DFT results

Cl-for-Si substitution at the coincidence interface of TiN(001) on tetragonal MoSi$_2$(110), solute replacing the most open Si atom, one per 1.06 nm², 6:12 surface-cell coincidence, 1.7° rotation, strain on TiN 2.7% and -3.8%
functional: DFT (r2SCAN)
remark: not checked against measurements; an idealized interface, with no sites tried inside the TiN
segregation energy E$_{seg}$ (zero: solute substituting in bulk MoSi$_2$, negative: bound): -2.62 eV